Crystal, Space group, Case, Functional, Remark, Result
monoclinic HfO₂, P2₁/c, "complex formed by substitutional nitrogen on the oxygen site and a hydrogen interstitial (N_O–Hᵢ), on O bonded to 3 Hf at 2.08 Å on average, magnetization 1 μB per cell at charge +3 and 0 μB per cell at charge +2, not the lowest-energy form at charge +2", HISS, one charge is never the lowest (negative U); it has rearranged away from the named sites; the pair isn't bound at some charges; the host also self-traps holes; such values missed their lab check, vertical emission energy for radiative hole capture at charge state +2 0.81 eV; E_abs for hole photoemission to the valence band from q = +3 (vertical) 3.96 eV
GaN, -, "substitutional silicon on the nitrogen site (Si_N), spin state with total moment 1 μB for defect charge +2 and 2 μB for defect charge +1, metastable form of the defect at charge +1", HSE, it has rearranged away from the named sites; one charge is never the lowest (negative U); the same atoms are lower as another defect; such energies were too low in their lab check, "vertical luminescence energy for conduction-band electron capture, initial defect charge +2 0.10 eV; vertical defect-to-conduction-band transition energy, initial charge +1 1.54 eV; vertical emission energy for radiative hole capture at charge state +1 1.67 eV; E_abs for hole photoemission to the valence band from q = +2 (vertical) 3.11 eV"
Si, -, "complex formed by a carbon substitutional and a zinc substitutional (C_Si–Zn_Si), μ_tot(q = 0) = 2 μB, μ_tot(q = -1) = 1 μB", HSE, the spin is unsure; such energies were too low in their lab check, "vertical luminescence energy for conduction-band electron capture, initial defect charge 0 0.63 eV; vertical defect-to-conduction-band transition energy, initial charge -1 0.93 eV; vertical emission energy for radiative hole capture at charge state -1 0.21 eV; E_abs for hole photoemission to the valence band from q = 0 (vertical) 0.51 eV"
alpha-quartz SiO₂, P3₂21, "substitutional palladium on the silicon site (Pd_Si), spin state with total moment 1 μB for defect charge -1 and 0 μB for defect charge -2, metastable form of the defect at charge -2", DD-r2SCAN, a lower electronic state was found; a lower state was found; such values missed their lab check, "vertical luminescence energy for conduction-band electron capture, initial defect charge -1 2.44 eV; vertical defect-to-conduction-band transition energy, initial charge -2 5.13 eV; vertical emission energy for radiative hole capture at charge state -2 5.45 eV; E_abs for hole photoemission to the valence band from q = -1 (vertical) 8.15 eV"